Calculated properties

Formula	Symmetry	System	Method	Remark	Result
La3TiSb5	P63/mcm	r2SCAN structure	r2SCAN + Boltzmann transport with a constant mean free path	this method missed its lab check; without dispersion, so weakly bound layers or chains may lie too far apart; the mean Hall coefficient's sign depends on the scattering that is assumed; so anisotropic that a polycrystal's value can lie far from the mean	295 K ordinary Hall coeff. (low field, B along a, − for electrons, + for holes) 7.58 ×10⁻¹⁰ m³/C; low-field ordinary Hall coeff. (295 K, B ∥ c, n-type negative) -16.9 ×10⁻¹⁰ m³/C; orientation-averaged normal Hall coefficient at 295 K (low field, negative for n-type conduction) -0.587 ×10⁻¹⁰ m³/C
Ru(0001) (clean surface)	-	surface Ru atom (bonded to 9 Ru, and to Cl and Si of the adsorbate; level with the adsorbate-free surface's top heavy atom) beside reacted SiCl4 (split into Cl3Si (on Ru) and Cl (on Ru)), coverage 0.99 per nm²	PBEsol ΔSCF on r2SCAN+rVV10 geometries	its lab check passed, but had no case like this; other products may be lower	Fermi-referenced Ru 3d5/2 XPS binding energy calibrated to a single measured peak 279.80 eV; Ru 3d5/2 CLS relative to the substrate component -0.20 eV
amorphous ternary oxide containing indium and zinc in a mole ratio of 5 to 1	-	O atom (bonded to 3 In; 3.91 Å from the defect) at interstitial H (charge -1; as a hydroxyl; nearest metals Zn at 2.4 Å, Zn at 2.5 Å, In at 2.7 Å, In at 2.7 Å and In at 3.5 Å)	HSE06 on r2SCAN geometries	such values missed their lab check; a learned potential made the glass; it may ionize in a larger cell; metals trap two of the electrons, and in HSE06 such forms are almost never as stable as charge +1; includes a lasting rearrangement of the glass	C_Q(¹⁷O) 6.11 MHz
bare TiN(100)	-	WCl5 adsorbed on a full inhibitor layer of bis(dimethylamino)dimethylsilane (bound by SiMe2(NMe2)2 → SiC4H12N* + C2H6N*; 1.1 per nm²), less one molecule per cell,, 1.78 nm² cell	r2SCAN+rVV10	its electronic state is in doubt	minimum Cl(molecule)–Ti(surface) distance 2.43 angstrom; minimum W(molecule)–N(surface) distance 2.14 angstrom; vertical distance of the precursor's W above the undisturbed layer's highest heavy atom -0.7 angstrom; adsorbate net charge from Bader analysis -1.43 e